Calculated properties

Ir–F bond scission of IrF* to Ir* + F* over Ir(100) by RPBE//rev-vdW-DF2 -> ETS − EIS, with the adsorbed reactant as initial state 1.56 eV
amorphous In-Ga-Zn oxide (In:Ga:Zn = 4:2:3), O atom (neighbours In at 2.11 Å (which has 5 O), In at 2.11 Å (5 O), In at 2.12 Å (5 O); 2.59 Å from the defect) at an O vacancy (charge +2; the missing O was bonded to 4 In; nearest metals In at 2.3 Å, In at 2.5 Å, In at 2.6 Å, Zn at 3.2 Å and In at 3.4 Å) by LAK on r2SCAN geometries (remark: such values missed their lab check; a learned potential made the glass) -> ¹⁷O QCC (C_Q) 5.28 MHz, EFG asymmetry parameter η 0.37
InP in F-43m, cubic, Li interstitial at the P-core 30° Shockley partial dislocation, Burgers vector 1/6⟨112⟩, line along ⟨110⟩, glide plane (111), core structure: glide set, with its core atoms paired along the line, one defect per 16.7 Å of line by HSE06 on r2SCAN geometries (remark: not checked against measurements) -> lowest-formation-energy charge state in the dislocation core, EF at midgap 1 e, most stable charge state in the bulk with the Fermi level at mid-gap 1 e
gaseous SnCl2(thf), name: dichloro(tetrahydrofuran)tin by G0W0@ωB97X-D3(BJ)//ωB97X-D3(BJ) (remark: not checked against measurements) -> EB of occupied level 14 (numbered from the HOMO, degenerate levels grouped) 15.8 eV, EB of occupied level 15 (numbered from the HOMO, degenerate levels grouped) 16.0 eV, EB of occupied level 16 (numbered from the HOMO, degenerate levels grouped) 18.0 eV, EB of occupied level 17 (numbered from the HOMO, degenerate levels grouped) 20.6 eV, EB of occupied level 18 (numbered from the HOMO, degenerate levels grouped) 23.5 eV, EB of occupied level 19 (numbered from the HOMO, degenerate levels grouped) 23.9 eV
the aqueous conversion of [Co(NH2OH)3(H2O)3]²⁺ (octahedral, quartet, ligand bound by 1 O on N and 2 amine N, protonated at O on N ×2 and amine N) to [Co(NH2OH)3(H2O)3]²⁺ (octahedral, doublet, ligand bound by 3 amine N, protonated at O on N ×3), ligand, in any protonation state: hydroxylamine by ωB97M-V/SMD//B3LYP-D4 with no outer waters (remark: not checked against measurements) -> standard ΔG at 25 °C 37.5 kJ/mol
unsupported (111) nanosheet comprising 10 cationic layers of orthorhombic Pca21-Hf0.5Zr0.5O2, polar axis along c, alternating Hf and Zr planes, 4 H2O adsorbed on each surface and 1 H⁺ transferred from the positive to the negative surface per 45 Å² cell by r2SCAN+rVV10 (remark: not checked against measurements) -> mean M–(μ_3-O) bond distance on the face with positive bound charge 2.13 Å, average Bader charge of 3-fold coordinated O on the positive polar surface -1.31 e, mean M–(μ_4-O) bond distance on the face with positive bound charge 2.20 Å, average Bader charge of 4-fold coordinated O on the positive polar surface -1.34 e, avg. OH–cation bond length (OH bound to 1 cation, positive polar face) 2.19 Å, mean q_Bader of OH bound to 1 cation (P+ surface) -0.72 e
substitutional zinc on an zirconium site in a-ZrB2, averaged over sites by PBEsol on r2SCAN geometries (remark: not checked against measurements; a learned potential made the glass; only 2 sites gave a value; sites were chosen for an easy hop of the host's atom) -> energy barrier for hopping into an adjacent Zr vacancy 0.53 eV
amorphous SiO2 surface with 4.1 OH groups per nm², band of the Hf-N stretch of N bonded to two C and Hf (mixed with the N-C stretch of CH3 bonded to N; the lower in wavenumber of 2 such; one mode per cell) at the reacting site before the step O-H* + (O)2Hf(NEtMe)2* → (O)3Hf(NEtMe)* + HNEtMe (earlier: Hf(NEtMe)4 binds at O-H and loses NEtMe as HNEtMe, then the grafted group loses NEtMe as HNEtMe to another O-H), in-plane cell area of 1.5 nm² by PBEsol (remark: one small patch, and a learned potential made the glass) -> ⟨d⟩ of the stretching bonds 2.020 Å